First-principles data

dried non-crystalline SiO₂ with strained, surface-exposed Si and free OH at an areal density of 1.4 nm⁻², N atom (bonded to 2 C and Zr; one of 2 alike) of intact adsorbed Zr(NMe2)4, adsorbed at a surface density of 0.69 × 10¹⁴ per cm²
functional: r2SCAN ΔSCF on r2SCAN+rVV10 geometries
remark: its lab check passed, but had no case like this; one small patch, and a learned potential made the glass; the surface is metastable, as it has a lower form
N 1s core-level binding energy (CLBE, from the surface's pre-adsorption vacuum level, aligned to one measured peak): 404.37 eV

pristine β-Si₃N₄(0001), N atom (bonded to 3 Si) of intact adsorbed trisilylamine, adsorbed at a surface density of 0.67 × 10¹⁴ per cm²
functional: HSE06 ΔSCF on r2SCAN+rVV10 geometries
remark: its lab check passed, but had no case like this; the surface is metastable, as it has a lower form; at best metastable, as a reacted form is lower
N 1s core-level binding energy (CLBE, from the surface's pre-adsorption vacuum level, aligned to one measured peak): 404.52 eV
N 1s chemical shift referenced to the substrate's own N 1s line: 1.87 eV